Compound  Space group  Case  Method  Remark  Result
Ge  Fd-3m  Na interstitial at the (111) coherent twin boundary, charge +1, relative to its lowest site in the bulk  PBEsol on rescaled r2SCAN geometries (VASP)  not checked against measurements  E_seg (0.0 Å from the fault midplane, coordinated by 6 Ge) -0.518 eV
Ru  P63/mmc  solute Si on the (0001) surface, unreconstructed, with the A step (close-packed, with a square microfacet), on the vicinal (01-19) surface with terraces 10.5 Å wide on average, between A and B steps in turn, one Si per 8.1 Å of step, relative to Si in place of a top-layer Ru atom in the terrace's middle  PBEsol  not checked against measurements  site energy of the solute embedded in the step edge in place of one ruthenium atom -0.40 eV; site energy for substitution of a top-layer Ru atom at the foot of the step 0.49 eV; site energy as a step-attached adatom (extra Ru atom referenced to the bulk) -0.33 eV; site energy as a terrace adatom (extra Ru atom referenced to the bulk) 0.88 eV
SiC  P6_3mc  As_Si at the (4,4) quadruple Shockley stacking fault (4SSF) on (0001), 4H polytype, Zhdanov numbers counted towards the Si face, charge +1, relative to its cubic site in the bulk on the polar fault's lower-energy side  r2SCAN (VASP)  not checked against measurements; uncertain by about 0.01 eV from the potential step across the fault  site energy at 0.9 Å from the fault center toward the anion face (hexagonal stacking) 0.128 eV; site energy at 1.6 Å from the fault center toward the cation face (cubic stacking) 0.123 eV; segregation energy E_seg (negative if favorable) in locally cubic stacking, 3.5 Å from the fault center on the anion-face side 0.088 eV; site energy at 4.1 Å from the fault center toward the cation face (cubic stacking) 0.146 eV; site energy at 14.2 Å from the fault center toward the cation face (hexagonal stacking) 0.252 eV
GaAs  F-43m  Zn substituting for Ga at an extrinsic stacking fault (ESF) on (111), charge -1, relative to its site in the bulk on the polar fault's lower-energy side  r2SCAN (VASP)  not checked against measurements; uncertain by about 0.005 eV from the potential step across the fault  segregation energy E_seg (negative if favorable) in locally cubic stacking, 1.2 Å from the fault center on the anion-face side 0.015 eV; site energy at 2.0 Å from the fault center toward the cation face (hexagonal stacking) 0.008 eV; site energy at 4.5 Å from the fault center toward the anion face (hexagonal stacking) 0.005 eV; site energy at 5.3 Å from the fault center toward the cation face (cubic stacking) 0.015 eV; site energy at 8.6 Å from the fault center toward the cation face (cubic stacking) 0.004 eV
Al  Fm-3m  Zn_Al at the ISF on the (111) plane, relative to its site in the bulk  PBEsol on rescaled r2SCAN geometries (VASP)  not checked against measurements  E_seg (hexagonal stacking, 1.2 Å from the fault midplane) 0.008 eV; E_seg (cubic stacking, 3.5 Å from the fault midplane) 0.016 eV; E_seg (cubic stacking, 5.8 Å from the fault midplane) -0.010 eV
Au  Fm-3m  Ga_Au at the ISF on the (111) plane, relative to its site in the bulk  RPBE on rescaled r2SCAN geometries (VASP)  not checked against measurements  E_seg (hexagonal stacking, 1.2 Å from the fault midplane) -0.034 eV; E_seg (cubic stacking, 3.6 Å from the fault midplane) -0.011 eV
GaSb  F-43m  substitutional Si on the Ga sublattice at an anti-phase boundary on (110), charge +1, relative to its site in the bulk  PBEsol on rescaled r2SCAN geometries (VASP)  not checked against measurements  segregation energy at a site with 1 gallium and 3 antimony neighbours, 1.0 Å from the fault centre -0.173 eV; E_seg (3.3 Å from the fault midplane, coordinated by 4 Sb) 0.017 eV
InSb  F-43m  C_In at the ISF on the (111) plane, charge +1, relative to its site in the bulk on the polar fault's lower-energy side  PBEsol on rescaled r2SCAN geometries (VASP)  not checked against measurements; the reference site may not be converged; uncertain by about 0.005 eV from the potential step across the fault  site energy at 0.5 Å from the fault center toward the cation face (hexagonal stacking) -0.010 eV; site energy at 3.3 Å from the fault center toward the anion face (hexagonal stacking) 0.049 eV; site energy at 4.3 Å from the fault center toward the cation face (cubic stacking) -0.011 eV